Simulation summary

Formula & Case & Method & Remark & Result \\
\hline
CHCHO* dissociation to CHCO* + H* at the (111) surface of copper & - & optB88-vdW//rev-vdW-DF2 & the same calculation in rev-vdW-DF2 missed its lab check & activation energy from the adsorbed reactant 1.05 eV \\
NH2N* dissociation to NH2* + N* at the (321) surface of molybdenum & - & optB88-vdW//rev-vdW-DF2 & the same calculation in rev-vdW-DF2 missed its lab check & activation energy from the adsorbed reactant 0.46 eV \\
elementary step COH* → CO* + H* on the Ni-terminated (100) surface of δ-Ni2Si (axes b < a < c) & - & optB88-vdW//rev-vdW-DF2 & the same calculation in rev-vdW-DF2 missed its lab check & activation energy from the adsorbed reactant 0.53 eV \\
decomposition of chemisorbed or physisorbed CH3C(CH2)CH3 to surface-bound CH3C(CH2)CH2 and H on Al/Rh-terminated RhAl(110) & - & r2SCAN+rVV10//rev-vdW-DF2 & the same calculation in rev-vdW-DF2 missed its lab check & activation energy from the adsorbed reactant 0.72 eV; transition-state level on the energy profile, with the gas-phase reactant as zero -0.38 eV \\
reaction TiI* → Ti* + I* on Si-terminated TiSi(210) (axes b < c < a) & - & optB88-vdW//rev-vdW-DF2 & the same calculation in rev-vdW-DF2 missed its lab check; the top lies below the separated reactants or products & activation energy from the adsorbed reactant 0.96 eV \\
the reaction AlHCl* → AlH* + Cl* on Ru(0001) & - & r2SCAN+rVV10//rev-vdW-DF2 & the same calculation in rev-vdW-DF2 missed its lab check & activation energy from the adsorbed reactant 0.67 eV \\
decomposition of adsorbed SiFCH3 to adsorbed SiCH3 and adsorbed F on the silicon-terminated (10-11) face of hexagonal MoSi2 & - & RPBE//rev-vdW-DF2 & - & activation energy from the adsorbed reactant 0.44 eV \\
reaction Hf(N(CH3)2)2(NH3)* → Hf(N(CH3)2)(NH3)* + N(CH3)2* on Hf/N-terminated HfN(100) & - & RPBE//rev-vdW-DF2 & the program warned about an electronic state & activation energy from the adsorbed reactant 1.29 eV \\
the reaction C2H4* → CH2CH* + H* on Si-terminated tetragonal WSi2(112) & - & rev-vdW-DF2 & this method missed its lab check & activation energy from the adsorbed reactant 1.18 eV; transition-state level on the energy profile, with the gas-phase reactant as zero -0.22 eV \\
dissociation of adsorbed NO into adsorbed N and O on Al/Ir-terminated IrAl(110) & - & RPBE//rev-vdW-DF2 & - & activation energy from the adsorbed reactant 0.94 eV \\
reaction chd* → cyclo[CH2CHCHCHCHCH]* + H* on Si-terminated C49-TiSi2(021) (axes a < c < b) & chd: 1,3-cyclohexadiene & r2SCAN+rVV10//rev-vdW-DF2 & the same calculation in rev-vdW-DF2 missed its lab check & activation energy from the adsorbed reactant 1.06 eV; transition-state level on the energy profile, with the gas-phase reactant as zero -0.52 eV \\
reaction Mo((CH3)3CNH)((CH3)3CN)(NH)* → Mo((CH3)3CNH2)((CH3)3CN)N* on Mo/N-terminated β-Mo2N(001) & - & RPBE//rev-vdW-DF2 & - & activation energy from the adsorbed reactant 2.09 eV \\
CHCHC(O)CHCC* dissociation to CCHC(O)CHCC* + H* at the (211) surface of rhodium & - & r2SCAN+rVV10//rev-vdW-DF2 & the same calculation in rev-vdW-DF2 missed its lab check; the slab's lower magnetic state isn't used & activation energy from the adsorbed reactant 0.52 eV \\
the reaction Al(N(CH3)2)(C2H5)* → Al(C2H5)* + N(CH3)2* on Al-terminated γ-TiAl(110) & - & r2SCAN+rVV10//rev-vdW-DF2 & the same calculation in rev-vdW-DF2 missed its lab check; the slab's lower magnetic state isn't used & activation energy from the adsorbed reactant 0.80 eV \\
HCO* → CO* + H* step on ruthenium/silicon-terminated CsCl-type RuSi(110) & - & r2SCAN+rVV10//rev-vdW-DF2 & the same calculation in rev-vdW-DF2 missed its lab check; the saddle is mainly another motion than the bond's breaking & activation energy from the adsorbed reactant 0.42 eV \\
reaction CO* → C* + O* on N-terminated ε-TaN(10-11) & - & optB88-vdW//rev-vdW-DF2 & the same calculation in rev-vdW-DF2 missed its lab check & activation energy from the adsorbed reactant 0.67 eV; transition-state level on the energy profile, with the gas-phase reactant as zero -1.27 eV \\